Simulation summary

compound & symmetry & functional & ΔH_f [eV/atom] \\
\hline
Nb2Ga & I4/mcm & r2SCAN & -0.34 \\
MgIr5Ga4 & P4/mmm & r2SCAN & -0.49 \\
orthorhombic La2 N1 Pd1 & Cmcm & r2SCAN & -1.13 \\
cubic ordered Sn₀.₅Si₀.₅F₃ & Fm3̄m & r2SCAN & -2.98 \\